PBE+D3(BJ) gives Mg on the Sb site (3-fold site) in orthorhombic Sb$_{2}$SSeI$_{2}$ [Pmn2$_{1}$] (1 of 8 replaced) a substitution energy E$_{sub}$ of -0.8 eV.

MACE-MPA-0 (machine-learned potential) gives Ga on the Fe site in hexagonal FeCo$_{3}$ [P$\bar{6}$m2] (1 of 9 replaced) a substitution energy E$_{sub}$ of -0.8 eV.

DFT (PBE) gives Ti on the Nb site in tetragonal NbP [I4$_{1}$md] (1 of 18 replaced) (remark: doubtful: it includes the strain energy of another functional's geometry) a substitution energy E$_{sub}$ of -0.1 eV.

DFT (r2SCAN) gives P on the C site (next to 6 Nb) in trigonal TiNb$_{3}$Al$_{2}$C$_{2}$ [P3m1] (1 of 8 replaced) (remark: doubtful) a substitution energy E$_{sub}$ of 1.8 eV.

DFT (LDA) gives Sn substituting for In (site 2 of 4) in ScIn4GaN6 [P3m1] (1 in 12) a substitution energy E$_{sub}$ of 0.3 eV.

DFT (r2SCAN) predicts that Ge substituting for Hf in HfSnO4 [P-421m] (1 in 4) has a substitution energy E$_{sub}$ of 6.2 eV.

rev-vdW-DF2 gives As on the S site in trigonal WMoSTe$_{3}$ [P3m1] (1 of 4 replaced) a substitution energy E$_{sub}$ of 1.5 eV.

TPSS predicts that S substituting for C in Zr2AlC MAX phase [P63/mmc] (1 in 8) (remark: doubtful: it includes the strain energy of another functional's geometry) has a substitution energy E$_{sub}$ of -0.6 eV.

DFT (r2SCAN) predicts that O substituting for C (site 1 of 3) in Zr3C2N [P-31m] (1 in 12) has a substitution energy E$_{sub}$ of -4.5 eV.

rev-vdW-DF2 predicts that Bi on the Sb site (site 1 of 2) in monoclinic Ge$_{2}$Sb$_{2}$Te$_{5}$ [Cm] (1 of 8 replaced) (remark: doubtful: it includes the strain energy of another functional's geometry) has a substitution energy E$_{sub}$ of -0.2 eV.

SevenNet-l3i5 (machine-learned potential) gives Ga on the Sn site in trigonal TiSnTe$_{4}$ [P3m1] (1 of 4 replaced) (remark: doubtful: it includes the strain energy of another functional's geometry) a substitution energy E$_{sub}$ of -0.1 eV.

DFT (LDA) gives Cd on the Al site (site 4 of 4) in trigonal ordered AlSe$_{0.75}$S$_{0.25}$ [P3m1] (1 of 16 replaced) (remark: doubtful: it includes the strain energy of another functional's geometry) a substitution energy E$_{sub}$ of 1.6 eV.